CdZn2Se3 in I-4m2 | GGA-PBEsol | D_calc 5.472 g cm⁻³ | mean NN distance 2.481 Å | a-axis lattice constant 4.079 Å | unit-cell edge length c 17.51 Å | ⟨dNN⟩ (Se site, 4-fold coordination) 2.510 Å
B4 magnesium selenide | HSE06@PBE | calculated band gap 3.57 eV; vs expt.: MgSe (zinc blende, F-43m): band gap 4.05 eV (300 K)